Computed values

Within r²SCAN, rhombohedral Pd3Mo (space group #166) (+6.75% shear deformation between [1-100] and [11-20]) (remark: without LO-TO splitting) is found to have an ω_max(Γ) of 234 1/cm. Within MACE-MPA-0 (machine-learned potential), trigonal Al3In3Sb2As4 (space group #156) (-1% biaxial strain parallel to (11-20)) (remark: without LO-TO splitting) is found to have an ω_max(Γ) of 344 1/cm. InVO2 (space group R-3m) was studied in r²SCAN (remark: without LO-TO splitting), where its ω_max(Γ) equals 502 1/cm. Within PBEsol, ScIr2Ga2 (space group I4/mmm) (on the lattice of LaIr2Ga2) (remark: without LO-TO splitting) is found to have an ω_max(Γ) of 242 1/cm. Within PBEsol, tetragonal CuRh2Zr (space group #123) (remark: without LO-TO splitting) is found to have an ω_max(Γ) of 225 1/cm. Within SOGGA11, orthorhombic SrPb2S3 (space group #71) (lattice parameters set to Ba2SrS3 values) (remark: without LO-TO splitting) is found to have an ω_max(Γ) of 161 1/cm. Within HSE06, trigonal ZrLa2N3 (space group #164) (remark: without LO-TO splitting) is found to have an ω_max(Γ) of 491 1/cm. Within r²SCAN, Sn5Ge2Si3 (space group R3m) (at 1 GPa) (remark: without LO-TO splitting) is found to have an ω_max(Γ) of 365 1/cm. Within r²SCAN, FrRb2Ag3Sb2 (space group R-3m) (remark: without LO-TO splitting) is found to have an ω_max(Γ) of 196 1/cm. Within r²SCAN, Cd5SSeTe3 (space group R3m) (on the lattice of Hg5SSeTe3) (remark: without LO-TO splitting) is found to have an ω_max(Γ) of 265 1/cm. tetragonal GaMnSi (space group #139) (+2% biaxial strain parallel to (001)) was studied in r²SCAN (remark: without LO-TO splitting), where its ω_max(Γ) equals 472 1/cm. tetragonal Mn2Sr2OS2F2 (space group #139) was studied in r²SCAN (remark: without LO-TO splitting), where its ω_max(Γ) equals 485 1/cm.